First-principles data

We ran PET-OMat-S (machine-learned potential) on Co4As2P2SeS3 (P1, triclinic) and found that its B0 is 137 GPa.
We ran PET-OMAD-S (machine-learned potential) on PbSnMg2PAs3 (P1, triclinic) and found that its B0 is 47 GPa.
We ran MACE-MPA-0 (machine-learned potential) on GaAl2NiSr2 (P-6m2, hexagonal) and found that its B0 is 44 GPa.
We ran DFT-PBEsol on AlAg2Ti (Fm-3m, cubic) and found that its B0 is 130 GPa.
When AuCoS2 (R-3m) is calculated with DFT-PBEsol, the B0 is 127 GPa.
We ran DFT-PBEsol on PdPtZr2Si2 (P-6m2, hexagonal) and found that its B0 is 147 GPa.
When Sn2LaMg (P4/mmm, tetragonal) is calculated with DFT-PBEsol, the B0 is 58 GPa.
When Cr3FeAl4 (P4/mmm) is calculated with PET-OMat-S (machine-learned potential) (remark: not the ground state), the B0 is 123 GPa.
When NiLaSr2 (P4mm, tetragonal) is calculated with PET-OMat-S (machine-learned potential), the B0 is 24 GPa.
When Co7Ag (P4/mmm, tetragonal) is calculated with SevenNet-l3i5 (machine-learned potential), the B0 is 173 GPa.
We ran DFT-r2SCAN on Hf4GeC3 (Pm-3m, cubic) and found that its B0 is 202 GPa.
We ran DFT-r2SCAN on chalcopyrite TlCuSe2 and found that its B0 is 47 GPa.
When RhNbGe (F-43m, cubic) is calculated with SevenNet-l3i5+D3(BJ) (machine-learned potential), the B0 is 181 GPa.
When Al3P2As (C222) is calculated with GFN1-xTB (tight binding), the B0 is 69 GPa.
We ran MACE-MPA-0 (machine-learned potential) on InTl2K3O6 (C2/m, monoclinic) and found that its B0 is 72 GPa.
When CaBiS2Br (C2/m) is calculated with PET-MAD-S 1.6+D3(BJ) (machine-learned potential), the B0 is 33 GPa.
We ran DFT-PBEsol on BeSrAsH (P3m1, trigonal) and found that its B0 is 64 GPa.
We ran PET-OMAD-S (machine-learned potential) on W2Ru3Ir3 (Amm2) and found that its B0 is 337 GPa.
We ran MACE-MPA-0 (machine-learned potential) on Ni3AuIn4 (Im-3m) and found that its B0 is 105 GPa.
When SrAgZn2Ga (Imm2) is calculated with DFT-PBEsol, the B0 is 60 GPa.
When Ba2In3Ge (R-3m) is calculated with DFT-PBEsol, the B0 is 42 GPa.
When Sc3PS2 (Immm) is calculated with DFT-r2SCAN, the B0 is 103 GPa.
We ran DFT-HSE06 on AgPt2V (P4/mmm, tetragonal) and found that its B0 is 193 GPa.
When CsBaGaCl6 (P312) is calculated with MACE-MPA-0+D3(BJ) (machine-learned potential), the B0 is 13 GPa.
When Au2InSnSb2 (R3m) is calculated with DFT-PBEsol, the B0 is 80 GPa.
When KAg2PSe4 (I-42m) is calculated with SevenNet-l3i5 (machine-learned potential), the B0 is 27 GPa.
We ran DFT-r2SCAN on AlInZn (P4/nmm, tetragonal) and found that its B0 is 62 GPa.
When Rh4W (I4/m, tetragonal) is calculated with DFT-PBEsol, the B0 is 308 GPa.
When Bi3Sc4SbSe4 (I4mm, tetragonal) is calculated with PET-OMat-S (machine-learned potential), the B0 is 50 GPa.
When Al3B3P4As2 (P3m1, trigonal) is calculated with DFT-PBEsol, the B0 is 103 GPa.
When Sc2Sr3O6 (I4/mmm, tetragonal) is calculated with DFT-PBEsol, the B0 is 112 GPa.
When Ta2SiGe (P2/m) is calculated with DFT-HSE06, the B0 is 185 GPa.